Compound	Space group	System	Method	Remark	net magnetic moment μ [Bohr magnetons per atom]	experimental value
Sb2RuFeO6	#146	-	r²SCAN	-	0.41	-
Ni2PClBr2	-	nanosheet, uniaxial strain of +3% in the sheet plane, transverse to the shortest primitive vector, no Poisson relaxation	RPBE	-	0.18	-
CoPd	#221	-	RPBE	-	1.13	CoPd (Fm-3m): saturation moment per atom = 1.16 μB (extrapolated to 0 K and infinite field, magnetic induction)
NbVO4	#109	-	revPBE	-	0.33	-
gamma-Ni	-	biaxial ε_∥ = -0.75%, (111) plane	GGA-PBEsol	-	0.59	unstrained Ni (Fm-3m): saturation moment per atom = 0.6 μB (bulk)
WTaIr2Co4	#38	-	GGA-PBE	doubtful	0.18	-
Mg2CdCo3O6	R3	-	HSE	not the ground state	0.75	-
LaVS4	P2/m	on the lattice of LaVSe4	r2SCAN+D3(BJ)-ATM	-	0.33	-
Fe3Ge	Pm-3m	-	DFT-LDA	-	1.44	saturation moment per atom = 1.65 μB (cubic L1_2 (ε1), 0 K)
Mn2PdZn	#123	-	GGA-PBE	-	0.00	-
PdCoGaAl	P4mm	-	rSCAN	-	0.22	-
Co4B3	#15	P = 2.5 GPa	GGA-PBEsol	-	0.13	-